When Pca2₁ Hf<sub>0.5</sub>Zr<sub>0.5</sub>O<sub>2</sub> with 18.8% Ce on the cation sites (stress-free cell, one SQS of composition Hf<sub>13</sub>Zr<sub>13</sub>Ce<sub>6</sub>O<sub>64</sub>, uniform +P to -P reversal, polar ↔ spacer layers) is calculated with HSE06 on r²SCAN+rVV10 geometries, the calculated energy gap (at the transition state) is 3.95 eV. When a H interstitial defect complexed with Fe at the Ga position in Ga1 N1 (charge 0, spin 2, about Cs symmetry, nucleus: H with 1 N at 1.02 Å and 1 Fe at 1.87 Å, part of the defect, 1.87 Å from the atom with the most spin) is calculated with PBEsol on HSE06 geometries, the ¹H Fermi contact coupling is -0.75 MHz, the ¹H dipolar hyperfine coupling T (A∥ = a<sub>iso</sub> + 2T) is 9.09 MHz and the spin-up minus spin-down electron count in the atom's Voronoi cell is 0.016 electrons. When a single N-for-O substitution in an amorphous oxide with cation composition In:Ga:Zn = 1:2:1 (at an O position whose bonds measured 1.82 and 1.90 Å to Ga and 2.20 Å to In before the defect was introduced) is calculated with DFT (r2SCAN) (remark: a learned potential made the glass; not checked against measurements, and a related check on crystals missed; a single hole may be bound too weakly; one site in one model), the transition level ε(+1/0) measured down from the CBM is 0.90 eV, the transition level ε(0/-1) measured down from the CBM is 0.77 eV, the transition level ε(+1/0) measured from the VBM is 0.74 eV and the transition level ε(0/-1) measured from the VBM is 0.87 eV. When Mn substituting for Al at the metastable form of the coincidence interface of RuAl(110) with O-terminated α-quartz SiO2(0001) (solute coverage 1 atom per 1.26 nm², 10:6 coincidence cell, 0° rotation, SiO<sub>2</sub> strained 1.1% and -1%) is calculated with DFT (r2SCAN) (remark: not checked against measurements; an idealized interface, with no sites tried inside the SiO2; the partner has distorted; the clean interface may be only metastable; the host has moments that may be an artifact; the interface was relaxed in a higher electronic state; the conductor would break within itself first; the fracture surfaces are metastable; the bare oxygen-rich face may have a lower form), the fracture-surface segregation energy of a substitutional solute relative to bulk RuAl, solute on the RuAl side (negative if bound) is -0.26 eV. We ran PBE0-D3(BJ)//ωB97X-D3(BJ) on the appearance of O⁺ from gaseous MoO<sub>2</sub>F under electron impact (co-products: MoOF + 2 e⁻) (remark: not checked against measurements) and found that its thermodynamic threshold energy at 0 K is 19.88 eV. When Si at the (10-12)[1-210] symmetric tilt grain boundary in hcp Ru (one solute atom per 0.69 nm²) is calculated with RPBE (remark: only its sign in r2SCAN was checked against measurements), the ΔW<sub>sep</sub> per solute atom (Rice-Wang), as-cleaved solute site, negative for embrittlement is 0.06 eV. When an In atom (bonded to 6 O; 2.21 Å from the defect) at an O vacancy (charge +2; the missing O was bonded to 4 In; nearest metals In at 2.2 Å, In at 2.5 Å, In at 2.6 Å, In at 2.6 Å and Zn at 2.9 Å) in amorphous In-Zn oxide (In:Zn = 1:3) is calculated with LAK on r²SCAN geometries (remark: such values missed their lab check, which had only other elements; a learned potential made the glass), the ¹¹⁵In quadrupolar coupling constant C_Q is 316 MHz. We ran hybrid DFT (HSE06) on a Si-site vacancy in α-quartz SiO<sub>2</sub> (charge -3, spin 1/2, about C1 symmetry, nucleus: O with 2 Si at 1.59 to 1.65 Å, 4.97 Å from the atom with the most spin) (remark: HSE06, which gave the structure, may spread the hole too far) and found that its isotropic ¹⁷O HFCC is -11.0 MHz, its anisotropic ¹⁷O hyperfine coupling constant b (A∥ = a + 2b) is -2.03 MHz, its eQV_zz/h at the ¹⁷O nucleus is -5.48 MHz, its η<sub>EFG</sub> is 0.19, its spin-up minus spin-down electron count in the atom's Voronoi cell is 0.011 electrons and its s-orbital spin population in the atom's PAW sphere is 0.001 electrons. We ran DFT-PBEsol on monoclinic (P21/c) HfO2 with Y on 3.12% of the cation sites, Sc on 3.12% of the cation sites and compensating vacancies on 1.56% of the O sites (stress-free, one quasi-random Hf30YScO63 cell) (remark: not checked against measurements) and found that its pseudocubic short-axis length is 5.113 angstrom, its intermediate pseudocubic lattice constant is 5.181 angstrom and its longest pseudocubic lattice parameter is 5.275 angstrom. When the reaction O-H* + O-AlCl2* → (O)2AlCl* + HCl (later ligand exchange; following O-H* + AlCl3 → O-AlCl2* + HCl; the grafted Al is bonded to one O and one OH of the surface) on Si(100)-(2×1) with each dimer carrying OH on one atom and H on the other, OH always on the same side of the row (in-plane supercell area 1.18 nm²) is calculated with r²SCAN+rVV10, the zero-point vibrational energy correction to the barrier height is -0.11 eV and the change in the reaction energy on including ZPE, with the products fully separated is -0.14 eV. When a Zn atom (bonded to 3 O; to 4 O without the defect; 1.90 Å from the defect) at an O vacancy holding one H (charge -1; as H on metal; the missing O was bonded to 1 Ga and 2 Zn; nearest metals In at 1.6 Å, In at 1.8 Å, Zn at 1.9 Å, Zn at 3.5 Å and In at 3.6 Å) in amorphous In-Ga-Zn-O (In:Ga:Zn = 5:1:3) is calculated with LAK on r²SCAN geometries (remark: such values missed their lab check; a learned potential made the glass; it may ionize in a larger cell; metals trap two of the electrons, and in HSE06 such forms are almost never as stable as charge +1), the nuclear quadrupole coupling constant C_Q of ⁶⁷Zn is 43.1 MHz. We ran LC-ωPBE-D3(BJ)/SMD//B3LYP-D4 on Ge–H oxidation in Ge(SiH<sub>3</sub>)<sub>3</sub>–H (SiGe model cluster) by HO<sub>2</sub>⁻(aq) (3 additional explicit water molecules, 1 M etchant, single-step oxidation) (remark: this method missed its lab check; the change with temperature is unreliable; ωB97M-V's barriers for Ge and SiGe are far above those from measured etch rates) and found that its decadic logarithm of the Eyring–Polanyi rate per bond in s⁻¹ at 80 °C with etchant at 1 mol dm⁻³ is -10.7. When a full inhibitor layer of benzotriazole (bound by benzotriazole → C6H5N3*) on W(110) (clean surface) (2.0 molecules per nm² in a 1.48 nm² surface cell) is calculated with rev-vdW-DF2//r²SCAN+rVV10 (remark: r2SCAN+rVV10 missed its lab check on layers' densities and losses; sensitive to the site), the reaction energy per molecule, averaged over the layer is -5.22 eV and the reaction energy for reinstating the most weakly bound molecule in the layer is -4.48 eV. We ran r²SCAN+rVV10 on rs-AlN with 4.17 cation% Zn and 2.08 cation% Ta (fully relaxed Al<sub>45</sub>Zn<sub>2</sub>TaN<sub>48</sub> supercell, one special quasi-random structure) and found that its V/N<sub>cation</sub> is 16.73 Å3. We ran r²SCAN+rVV10 on MoO2Cl2 adsorbed on a full inhibitor layer of ethanol (bound by EtOH + OH* → C2H5O* + H2O; 4.1 per nm²) on amorphous TiO<sub>2</sub> film surface with an areal OH density of 4.1/nm² (in-plane cell area 1.46 nm²) (remark: not checked against measurements; one patch of a glass that a learned potential made) and found that its molecular ΔE<sub>ads</sub> (negative for binding) is -1.10 eV. We ran ωB97M(2) with measured sublimation enthalpies and rev-vdW-DF2's formation energy of the solid on the reaction 2 RuCp2(g) + 3 SiH3N(CH3)2(g) → Ru2Si3(s) + 3 CH3NCH2(g) + 10 C2H2(g) + 6 H2(g) (remark: the same calculation in ωB97M-V missed its lab check) and found that its ΔH<sub>rxn</sub>(298 K) is 21.09 eV.